Calculated properties

Sn3Ge2S2Se8 (Cm, monoclinic), freestanding sheet, 2 layers by rVV10 -> cleavage energy 0.42 J/m²
HfTiSe2Te2 (Cm, monoclinic), freestanding sheet, 1 layer by rVV10 -> cleavage energy 0.42 J/m²
SrCaI4 (P2/m), sheet, 2 layers by rVV10 -> cleavage energy 0.23 J/m²
titanium sulfide TiS2 (C2/m, monoclinic), freestanding sheet, 3 layers by DFT (LDA) -> cleavage energy 0.31 J/m²
copper chromium sulfide Cu2CrS4 (I-42m, tetragonal), freestanding sheet, 3 layers by rVV10 -> cleavage energy 0.44 J/m²
Mo4ReS9Te (Cm, monoclinic), freestanding sheet, 1 layer by r²SCAN+D3(BJ) -> cleavage energy 0.42 J/m²
Ga6Se5S (Cm), sheet, 2 layers by SevenNet-l3i5+D3(BJ) (machine-learned potential) -> cleavage energy 0.31 J/m²
bismuth scandium telluride BiScTe3 (R3m, rhombohedral), freestanding sheet, 2 layers by r²SCAN+D3(BJ) (remark: doubtful) -> cleavage energy 0.40 J/m²
silver ruthenium bromide Ag2RuBr6 (R-3, rhombohedral), freestanding sheet, 1 layer by r²SCAN+D3(BJ) -> cleavage energy 0.26 J/m²
tin zinc oxide Sn3ZnO4 (Amm2, orthorhombic), freestanding sheet, 1 layer by SevenNet-0+D3(BJ) (machine-learned potential) -> cleavage energy 0.38 J/m²
BiSeBr (P3m1, trigonal), freestanding sheet, 4 layers by rVV10 -> cleavage energy 0.36 J/m²
hafnium sulfide HfS2 (R-3m, rhombohedral), freestanding sheet, 2 layers by HSE06+D3 -> cleavage energy 0.25 J/m²
InAlS3 (Cmc21), sheet, 3 layers by r²SCAN+D3(BJ) -> cleavage energy 0.31 J/m²
MnC2O6 (R-3), sheet, 4 layers by rVV10 -> cleavage energy 0.33 J/m²
Hf3Ti2S4Se6 (Cm, monoclinic), freestanding sheet, 2 layers by rVV10 -> cleavage energy 0.41 J/m²
WMoSSe3 (P21/m, monoclinic), freestanding sheet, 1 layer by rVV10 -> cleavage energy 0.46 J/m²